At the HSE06 level, V2Al (space group Cmcm) shows an average DOS within approximately ±0.2 eV of the Fermi level of 0.557 states/eV per atom. According to HSE06, monoclinic Al6 Hf1 Sc2 Zr3 (space group C2) (remark: doubtful: it includes the strain energy of another functional's geometry) has a ΔH_f of -0.47 eV per atom. According to MGGAC, triclinic S3 Sr2 (space group P1̄) has a computed smallest valence-to-conduction band gap at the same k-point of 2.251 eV. According to LDA, orthorhombic As1 Au3 Ba1 Pb4 Sr1 (space group Pmm2) has an average DOS within approximately ±0.2 eV of the Fermi level of 0.458 states/eV per atom. At the r²SCAN+D3(BJ) level, trigonal Hf1 Pt1 S6 V1 (space group P312) shows a DOS spin polarization near E_F of 89.95 % and a largest single-site spin moment (m_max) of 1.246 μB. At the LDA level, VMnAl2 (space group P4/mmm) (-1.5% biaxial strain in the (001) plane) shows an atomic volume of 12.8 Å3/atom. According to mBEEF, orthorhombic Nb1 Re1 (space group Cmmm) has an atomic volume of 15.6 Å3/atom. At the r2SCAN level, ZnTaNi2 (space group P4/mmm) shows an atomic volume of 12.8 Å3/atom.